Simulation summary

At the DFT (PBEsol) level, FeB-type MnB [Pnma] shows an electronic density of states near the Fermi level (within about 0.2 eV) of 0.556 states/eV per atom, a spin polarization around the Fermi energy of 29.33 % and a largest local magnetic moment (spin contribution) of 1.736 μB.

According to PBE+D3(BJ), a sheet of ReWS4 [Pm] (1 layer) has an electronic density of states near the Fermi level (within about 0.2 eV) of 0.494 states/eV per atom.

According to r2SCAN meta-GGA, CGe2Pb [P-6m2] has an electronic density of states near the Fermi level (within about 0.2 eV) of 0.114 states/eV per atom.

At the DFT (PBEsol) level, CuGeHf [I4/mmm] shows an electronic density of states near the Fermi level (within about 0.2 eV) of 0.275 states/eV per atom.

According to DFT (PBEsol), a thin film exposing the (001) face of GeNi (about 12 Å thick) has an electronic density of states near the Fermi level (within about 0.2 eV) of 0.458 states/eV per atom.

At the DFT (PBE) level, the (110) surface of NbTaMo2 [Fm-3m] (6.8 Å film) shows an electronic density of states near the Fermi level (within about 0.2 eV) of 1.166 states/eV per atom.

At the r2SCAN+SOC level, a (110)-oriented surface of Ag2La [Imma] (10.0 Å film) shows an electronic density of states near the Fermi level (within about 0.2 eV) of 0.791 states/eV per atom.

According to r2SCAN meta-GGA, a (010)-oriented surface of Au2GeNa2Pb [Cm] (9.3 Å film) has an electronic density of states near the Fermi level (within about 0.2 eV) of 0.313 states/eV per atom.

According to r2SCAN meta-GGA, GeSiSn [P3m1] has an electronic density of states near the Fermi level (within about 0.2 eV) of 0.031 states/eV per atom.

At the r2SCAN meta-GGA level, the (010) surface of TiTaCoAl3 [Amm2] (3.7 Å film) shows an electronic density of states near the Fermi level (within about 0.2 eV) of 0.872 states/eV per atom.

According to DFT-LDA, a (110)-oriented surface of MoRuSi [F-43m] (10.2 Å film) has an electronic density of states near the Fermi level (within about 0.2 eV) of 0.679 states/eV per atom.

According to DFT-LDA, AlCu [P-6m2] has an electronic density of states near the Fermi level (within about 0.2 eV) of 0.234 states/eV per atom and a Fermi-surface average of vF of 8.657 10⁵ m/s.

According to r2SCAN meta-GGA, a (110)-oriented surface of full-Heusler Fe2SnTi (4.2 Å film) (remark: doubtful) has an electronic density of states near the Fermi level (within about 0.2 eV) of 0.911 states/eV per atom, a spin polarization around the Fermi energy of -38.06 % and a largest local magnetic moment (spin contribution) of 2.528 μB.

At the WC level, a thin film exposing the (0001) face of Zn (about 7 Å thick, with Hg for the outermost Zn) (remark: doubtful) shows an electronic density of states near the Fermi level (within about 0.2 eV) of 0.272 states/eV per atom.

According to WC, a (11-20)-oriented surface of C2TaTi [R-3m] (7.7 Å film) has an electronic density of states near the Fermi level (within about 0.2 eV) of 0.341 states/eV per atom.

According to r2SCAN meta-GGA, a (110)-oriented surface of CdCoIrSi [P4mm] (8.0 Å film) has an electronic density of states near the Fermi level (within about 0.2 eV) of 0.412 states/eV per atom, a spin polarization around the Fermi energy of -10.41 % and a largest local magnetic moment (spin contribution) of 1.157 μB.